Calculated properties

## CePd2Si2 (space group I4/mmm), under -1.6% of biaxial strain in the (001) plane
r2SCAN meta-GGA results
near-Fermi-level density of states (DOS, window half-width ≈ 0.4 eV): 1.276 states/eV per atom

## AuAg3(0001) surface (space group P6_3/mmc, no. 194), t_film = 11.8 Å
DFT-LDA results
computed energy gap: 0.00 eV

## ordered Sc0.5In0.5N, (11-20) surface slab, ca. 7 Å thick
PW91 results
ionization potential (IP): 4.65 eV

## ordered Na0.5Li0.5Cl(110) surface (space group P4/mmm, no. 123), t_film = 10.7 Å
DFT (PBE) results
computed min. direct gap: 5.377 eV